At the HSE06 at r²SCAN's lattice level, Cl(C) in 4H-SiC (4H polytype, charge 0, Cs symmetry, atom: the defect's Cl, with 4 Si as neighbours) shows an ωE (stiffest axis, all other atoms clamped) of 300 1/cm.